Calculated properties

## bare rutile SnO2(110) slab, etch step *OH + *OH → *O + H2O(g) (H2O forming from OH and a neighbouring OH; once the site has reacted with 2 HF), A_cell = 1.29 nm²
r2SCAN+rVV10 results
remark: sensitive to the slab's thickness; the initial surface may have a lower form
highest occupied level of the slab relative to the vacuum level before reaction: -7.93 eV
vacuum-aligned LUMO level of the starting slab: -6.48 eV

## Si0.5Ge0.5(100)-(2×1), with one H on each dimer atom, etch step (*GeH)(*Si)2SiH + H(g) → (*Si)2SiH2 + *GeH• (H• breaking the Si-Ge dimer bond, from the Si side), at a site with one Si that starts bonded to H at 1.49, Si at 2.35, Si at 2.36 and Ge at 2.46 Å, whose 2.46 Å bond breaks, 1.22 nm² cell
HSE06-D3(BJ)//r2SCAN+rVV10 results
remark: its k-points omit Γ, so the gap may be too wide; one random arrangement of the alloy
theoretical band gap of the thin slab before the reaction step, including surface states: 2.07 eV
highest occupied level of the slab relative to the vacuum level before reaction: -5.26 eV
vacuum-aligned LUMO level of the starting slab: -3.19 eV
theoretical thin-slab band gap including surface states with the products adsorbed: 1.48 eV

## Si-N bond breaking by H2O (aqueous, Si3N4 cluster model SiF3-NHSi(OH)3), associative reaction in pure water with 3 more waters included explicitly
ωB97M-V/SMD//B3LYP-D4 results
remark: this method missed its lab check
electronic energy of the pre-reaction complex with respect to the separated reactants: -44.5 kJ mol⁻¹
electronic energy of the first transition state (Si-O bond formation) relative to the separated reactants: -33.8 kJ mol⁻¹
electronic energy of formation of the first intermediate (adduct) from the isolated reactants: -48.5 kJ mol⁻¹
electronic energy of the second saddle point (H transfer) relative to the separated-reactant asymptote: -42.9 kJ mol⁻¹
electronic energy of the second intermediate (adduct) relative to the isolated reactants: -58.9 kJ mol⁻¹
electronic energy change from the separated reactants to transition state 3 (hydrogen transfer): -40.4 kJ mol⁻¹

## adsorbate-free Cu(111), C atom (bonded to 2 H, C and Si) of intact adsorbed (3-aminopropyl)triethoxysilane, at a coverage of 0.67/nm²
RPBE ΔSCF on r2SCAN+rVV10 geometries results
remark: not checked against measurements
core-level C 1s binding-energy shift (relative to C bonded to 2 H, C and Si in gaseous APTES, after adding the adsorbate-free surface's work function): -0.37 eV

## near-interface hydrogen interstitial in a-HfO2/ML-WS2, depth 0.4 Å in 1L-WS2 (from interface 2), 1 O neighbours at q = +1, 1 Hf neighbours at q = -1
r2SCAN+rVV10 results
remark: one site in one model; one charge is only metastable; the same calculation in HSE06 missed its lab check
defect level (+1/0) above the valence band edge of monolayer WS2: 3.75 eV
defect level (+1/-1) above the valence band edge of monolayer WS2: 2.30 eV

## a regular Si-N bond near the interface of Si3N4 on the polar faces of Al0.25Ga0.75N, 1.1 Å into the amorphous Si3N4 from interface 2, the N face, (000-1), of Al0.25Ga0.75N against Si3N4, total charge 0, reaction: among the atoms of Si-N + a free H atom, a step that forms N-H
LC-ωPBE results
remark: one path at one site in one model; a more direct path may be much lower; an end point may not be fully relaxed; the start is hardly a minimum; the climb out of an intermediate well exceeds this barrier; more than one step, with one saddle converged; not checked against measurements
forward activation energy: 0.03 eV

## Si(NHSiH3)2(OH)-NHSiH3 + HO2⁻ (O-O intact) in aqueous solution, Si-N bond cleavage (silicon nitride cluster model), 3 additional explicit water molecules, 1 M etchant, associative mechanism
r2SCAN-D4/SMD//B3LYP-D4 results
remark: this method missed its lab check; in ωB97M-V/SMD it lies below a neighboring minimum, so is no barrier from that side
ΔG(TS3, Si–N cleavage) vs. separated reactants at 25 °C: 22.6 kJ mol⁻¹

## reaction Ni(iPr-dad)2* → Ni(CH3CH(CH3)NCHCHNC(CH3)CH3)(iPr-dad)* + H* on Al/Ni-terminated NiAl(110) precovered with 0.6 iPr-dad per nm², 1.64 nm² cell, iPr-dad: 1,4-diisopropyl-1,4-diazabutadiene
RPBE//rev-vdW-DF2 results
remark: any barrier to entering the layer is left out
apparent activation energy relative to the gas-phase reactant: 2.11 eV